Computed values

| Compound | Space group | System | Method | Work function [eV] |
|---|---|---|---|---|
| Au2CuZr6 | No. 69 | (100) face | r2SCAN | 3.75 |
| Ti4ZrN6 | No. 63 | (130) face | r2SCAN | 3.10 |
| Al2Hg2Ni3 | No. 139 | (001) face, no spin | r2SCAN | 4.29 |
| Zr8Ge2C7 | No. 164 | (0001) face | r2SCAN | 5.08 |
| Pd7B4 | C2/c | (011) surface | r2SCAN | 4.44 |
| Ni4Ge3Si | No. 11 | (103) face, no spin | r2SCAN+rVV10 | 4.81 |
| V-phase AlSc2Si2 | - | (201) face | r2SCAN | 4.04 |
| Ir5Si4 | P-1 | (001) surface | r2SCAN | 4.87 |